According to DFT-LDA, the lead tin titanium oxide Pb2SnTiO6 (Fm-3m) has a hole mass (harmonic mean over directions) of 0.782 m_e.

At the PBEsol+SOC level, GdLaO3 (P63/mmc) (remark: doubtful) shows a hole mass (harmonic mean over directions) of 1.853 m_e.

At the DFT (PBEsol) level, Sr4Ca2SnGeSe8 (C2/m) (+1.2% [001]/[010] shear strain) (remark: doubtful) shows a hole mass (harmonic mean over directions) of 0.762 m_e.

At the WC level, Pb2ZnS2Se (Cmc21) (-0.5% (001) biaxial strain) shows a hole mass (harmonic mean over directions) of 0.742 m_e.

At the DFT-LDA level, Ge3Bi2Te6 (R-3m) (+1.8% shear strain between [1-100] and [0001]) shows a hole mass (harmonic mean over directions) of 0.044 m_e, an energy relative to the unstrained cell of 1.276 meV/atom and a shear stress of 0.744 GPa.

According to DFT-LDA, α-oxygen (C2/m) (pressure: 3 GPa) (remark: doubtful) has a hole mass (harmonic mean over directions) of 3.586 m_e.

According to DFT (PBEsol), BaCaAl4Se4Te4 (C222) (+1.5% uniaxial strain parallel to [010]) has a hole mass (harmonic mean over directions) of 0.597 m_e, an energy relative to the unstrained cell of 0.733 meV/atom and a uniaxial stress, positive in tension of 0.532 GPa.

At the mTASK level, a 2D sheet of WMoS3Se (uniaxial strain ε_yy = +1%, y in-plane and ⊥ shortest lattice vector) (remark: doubtful) shows a hole mass (harmonic mean over directions) of 0.432 m_e.

At the DFT (PBEsol) level, strontium peroxide (Pnma) ((010)-plane biaxial strain: +1.5%, cell clamped out of plane) (remark: doubtful) shows a hole mass (harmonic mean over directions) of 1.565 m_e and an energy relative to the unstrained cell of 3.047 meV/atom.

According to WC, Na2PbSiSe4 (I-42m) has a hole mass (harmonic mean over directions) of 0.391 m_e.

At the revTPSS level, krypton (Fm-3m) (remark: doubtful) shows a hole mass (harmonic mean over directions) of 2.871 m_e.

At the vdW-DF3-opt2 level, Ge2TiSiO8 (Pmmm) shows a hole mass (harmonic mean over directions) of 1.566 m_e.

According to rev-vdW-DF2, arsenic monosulfide (C2/c) (pressure: 3 GPa) has a hole mass (harmonic mean over directions) of 0.589 m_e.

According to MS-PBEl, AgRa2ReO6 (Fm-3m) (remark: doubtful) has a hole mass (harmonic mean over directions) of 0.679 m_e.

According to DFT (PBEsol), LaY2Sc3O9 (Cm) (on the lattice of LaY2Lu3O9) has a hole mass (harmonic mean over directions) of 3.270 m_e.

At the MGGAC level, Cu2SnS2Te (Imm2) shows a hole mass (harmonic mean over directions) of 0.358 m_e.

According to DFT (PBEsol), the copper gallium scandium oxide Cu2GaScO4 (P-3m1) (remark: doubtful) has a hole mass (harmonic mean over directions) of 1.041 m_e.

At the vdW-DF-C09 level, tausonite (strontium titanate) (+3% [001]/[110] shear strain) shows a hole mass (harmonic mean over directions) of 1.149 m_e, an energy relative to the unstrained cell of 4.077 meV/atom and a shear stress of 3.679 GPa.

At the r²SCAN+rVV10 level, the nickel platinum oxide NiPt3O8 (P-3m1) ((0001)-plane biaxial strain: +2.25%, cell clamped out of plane) shows a hole mass (harmonic mean over directions) of 2.681 m_e, an energy relative to the unstrained cell of 15.53 meV/atom and a mean in-plane stress, positive in tension of 10.08 GPa.

According to SCAN+rVV10, Rb2TiWN4 (I-4) (+2% biaxial strain in the (001) plane) has a hole mass (harmonic mean over directions) of 0.703 m_e.

According to vdW-DF-C09, the magnesium mercury zinc telluride Mg2Hg2ZnTe5 (I-4m2) has a hole mass (harmonic mean over directions) of 0.199 m_e.

According to optB88-vdW, orthorhombic cadmium diphosphide (+2% (100) biaxial strain) has a hole mass (harmonic mean over directions) of 0.551 m_e.

At the r²SCAN+rVV10 level, R-niobium pentoxide (-1.5% (100) biaxial strain) shows a hole mass (harmonic mean over directions) of 1.875 m_e, an energy relative to the unstrained cell of 4.985 meV/atom and a mean in-plane stress, positive in tension of -3.987 GPa.

At the r2SCAN meta-GGA level, CsGeH (P21/m) shows a hole mass (harmonic mean over directions) of 1.078 m_e.